Simulation summary

When an O atom (bonded to 2 In and 2 Zn; 2.92 Å from the defect) (the higher in coupling of 2 such) at an O vacancy (charge +2; the missing O was bonded to 2 In and 2 Zn; nearest metals Zn at 2.3 Å, Zn at 2.3 Å, In at 2.7 Å, In at 3.0 Å and Zn at 3.0 Å) in amorphous InZnO_x (In/Zn = 1/2) is calculated with r²SCAN (remark: such values missed their lab check; a learned potential made the glass; the sign means little, as η is near 1), the oxygen-17 quadrupolar coupling C_Q is -1.15 MHz and the asymmetry η_Q of the quadrupole coupling tensor is 0.90. We ran ωB97X-D3(BJ) on gaseous Fe(C2Me2)(CO)4⁺ (doublet, cation of: (2-butyne)tetracarbonyliron) and found that its Hirshfeld atomic charge of Fe is 0.06 e, its Hirshfeld charge on the 2-butyne ligand is 0.34 e, its minimum Hirshfeld charge on a single CO ligand is 0.12 e, its most positive Hirshfeld charge on a single CO ligand is 0.16 e, its net Hirshfeld spin population at the Fe site is 0.88 and its Hirshfeld spin population on the 2-butyne ligand is 0.05. We ran r2SCAN ΔSCF on an O atom (neighbours Ga at 1.78 Å (which has 4 O), Ga at 1.84 Å (4 O), In at 2.25 Å (6 O); 3.31 Å from the defect) at an O vacancy holding one H (charge -1; as H on metal; the missing O was bonded to 3 Ga; nearest metals Ga at 2.0 Å, Ga at 2.0 Å, Ga at 2.6 Å, In at 3.2 Å and Ga at 3.3 Å) in amorphous InGaO_x (In/Ga = 1/2) (remark: not checked against measurements; a learned potential made the glass; metals trap two of the electrons, and in HSE06 such forms are almost never as stable as charge +1; without the cell's charged background, about 0.2 eV higher per unit of positive charge) and found that its core-electron binding energy shift ΔCEBE of O 1s from the O mean in the defect-free film is 0.24 eV. When the elementary step HCOOH* → COOH* + H* on CH2CHCHCH2-covered Mo(110) with 1.8 preadsorbed CH2CHCHCH2 per nm² (A = 1.12 nm²) is calculated with harmonic transition-state theory on rev-vdW-DF2 (remark: this method missed its lab check on clean surfaces' barriers; the layer has a lower arrangement that the search missed; the barrier may be too high, as the path starts above the reactants' lowest state), the 200 °C forward rate constant, log10(k/s⁻¹) is 11.3, the 300 °C forward rate constant, log10(k/s⁻¹) is 11.7, the 400 °C forward rate constant, log10(k/s⁻¹) is 12.0 and the log10 of the site-normalized backward rate constant in s⁻¹ at unit coverages, 300 °C is 4.4. We ran HSE06 on a Sc_Si center in beta-carborundum (N↑ − N↓ equivalent to 1 μB at q = 0 and 0 μB at q = -1) and found that its offset ΔQ of the potential energy curve minima for charge states 0 and -1 is 1.18 amu^½ Å and its largest atom displacement on changing charge state, 0/-1 is 0.16 Å. When a short-circuited TiN(111)/Hf0.5Zr0.5O2(001)/TiN(111) capacitor with a polar Pca2_1 film and Ti-terminated electrodes (8 cation planes thick, ordered alloy, rock-salt TiN strained to fit the film, single domain, polarization counted from cubic fluorite, with Sn in place of all the outermost cations at its top interface) is calculated with LDA on r2SCAN+rVV10 geometries (remark: not checked against measurements; an interface reacted; such voltages were far off in lab checks, mostly with the wrong sign), the built-in potential difference at zero D field (electron SBH, top minus bottom) is 1.56 V. When the (100) surface of Si0.5Ge0.5, reconstructed p(2×2) with buckled dimers and initially bare, after adsorbing 13.1 O per square nanometre (cell area 1.23 nm²) is calculated with r2SCAN+rVV10 (remark: a rebuilt layer, which a real surface needn't reach; one random arrangement of the alloy), the mean atoms-in-molecules (AIM) charge on added O attached to 2 Si and sitting more than 0.6 Å below the highest of them is -1.70 e and the mean O–Si bond distance for added O coordinated to 2 Si and lying more than 0.6 Å below at least one of them is 1.632 Å. We ran LAK on r2SCAN geometries on an O atom (neighbours Ga at 1.86 Å (which has 4 O), Ga at 1.95 Å (6 O), In at 2.09 Å (6 O); 2.39 Å from the defect) at interstitial H (charge -1; as H on metal; nearest metals Ga at 1.5 Å, In at 2.0 Å, In at 2.8 Å, Ga at 3.1 Å and In at 3.5 Å) in amorphous InGaO_x (In/Ga = 1/1) (remark: such values missed their lab check; a learned potential made the glass; usually not the lowest form at this charge) and found that its oxygen-17 quadrupolar coupling C_Q is 5.21 MHz and its asymmetry η_Q of the quadrupole coupling tensor is 0.22. When Be-substituted ZnO in the layered hexagonal phase, kept flat, with Be at 8.33% cation-site occupancy (on a wurtzite-phase (0001) template at -3% epitaxial strain, single quasirandom Zn44Be4O48 supercell) is calculated with LDA (remark: not checked against measurements), the a is 3.047 Å and the c lattice parameter is 5.653 Å. We ran binary-encounter-Bethe (BEB) theory on G0W0 levels//ωB97X-D3(BJ) on gaseous acac (name: the neutral radical of the acetylacetonato ligand) (remark: not checked against measurements) and found that its electron ionization (EI) cross-section peak energy is 83 eV. We ran r2SCAN+rVV10 on a Si atom (in SiH3; bonded to 3 H, and to Au of the surface) of the adsorbed product of the step SiH4 → SiH3* + H* on adsorbate-free Au(111) (coverage = 0.86/nm2) (remark: the real surface's full reconstruction is left out; the product may have lower forms) and found that its r(Si-H) is 1.48 Å, its d(Si–Au_surf) is 2.37 Å and its vertical distance above the highest heavy atom of the adsorbate-free surface is 2.5 Å. We ran GGA-PBEsol on Ru migration in bulk fcc Ir (remark: the same calculation in r2SCAN missed its lab check) and found that its substitutional ruthenium energy relative to the most stable ruthenium state there is 0.00 eV. We ran BEEF-vdW on rev-vdW-DF2 geometries on an ordered monolayer of C6H6O (R-OH → RO* + H*, R = phenyl, H* on a surface anion) on bare tetragonal SrTiO3(001), SrO-ended (4.95 molecules per nm², 3 per cell) (remark: this kind of calculation missed its lab check; such changes were mostly too negative) and found that its surface-dipole contribution to the work function change on coating (vacuum-level step, no band bending) is 2.92 eV. When an O atom (bonded to 2 In and 1 Ga at 1.91 to 2.17 Å) in amorphous multicomponent oxide with In, Ga and Zn cations in a mole ratio of 4:1:1 (defect-free quenched configuration #5) is calculated with LAK on r2SCAN geometries (remark: such values missed their lab check; a learned potential made the glass), the oxygen-17 quadrupolar coupling C_Q is 2.96 MHz. When the N_O-Si_Ga associate in monoclinic InGaZnO4 (indium gallium zinc oxide) (space group P2/m) (cations ordered, O site, first shell of 2 Ga + 2 Zn with mean distance 2.03 Å, m_tot = 0 μB at q = +2 and 1 μB at q = +1, metastable (not lowest-energy) state at q = +2) is calculated with HISS (remark: a lower electronic state was found; one vibration describes it poorly; such values missed their lab check), the Huang–Rhys factor in charge state +2, starting from the geometry of charge state +1 is 33, the effective harmonic phonon energy of the q = +2 potential energy curve in the +2/+1 configuration coordinate diagram is 50 meV and the effective harmonic phonon energy of the q = +1 potential energy curve in the +2/+1 configuration coordinate diagram is 34 meV. We ran r2SCAN ΔSCF on HSE06 geometries on a Ga atom (bonded to 1 F at 1.76 Å and 3 N at 1.91 to 1.94 Å; bonded to the added F; 0.9 Å into the GaN from the interface at the Ga face (0001) of GaN) at a Ga dangling bond (backed by three N) with added F (charge 0; at the interface at the Ga face (0001) of GaN) in a stack of SiO2/GaN (polar faces) (remark: atoms' shifts narrowly missed their lab check; one small model of the interface) and found that its ΔBE(Ga 2p) vs. the interior average of defect-free GaN is -0.27 eV.